We ran RPBE//r2SCAN+rVV10 on the reaction Cl* → Cl(g) (desorption of a radical) at a surface As atom on otherwise clean GaAs(001)-c(4×4)β (a neighbouring As bears nothing, the dimer is the middle one of its block, 1.28 nm² cell) (remark: not checked against measurements; the surface rearranged as it relaxed) and found that its desorption energy is 1.56 eV.

When the reaction C2H5* → C2H5(g) (desorption of a radical) at a surface Al atom on otherwise H-terminated AlN(0001) (75% H coverage of the top-layer atoms, H bonded to a neighbouring Al, lateral cell area 1.00 nm²) is calculated with rev-vdW-DF2//r2SCAN+rVV10 (remark: not checked against measurements), the desorption energy is 3.68 eV.

When the reaction H* → H(g) (desorption of a radical) at a surface C atom on hydrogen-terminated 4H-SiC(000-1) surface (0.98 nm² simulation cell) is calculated with HSE06-D3(BJ)//r2SCAN+rVV10 (remark: not checked against measurements), the desorption energy is 4.46 eV.

We ran HSE06-D3(BJ)//r2SCAN+rVV10 on the reaction H* → H(g) (desorption of a radical) at a surface As atom on β2(2×4) reconstruction of otherwise bare GaAs(001) (a neighbouring As bears nothing, the dimer is a top one, 2.55 nm² cell) (remark: not checked against measurements) and found that its desorption energy is 1.73 eV.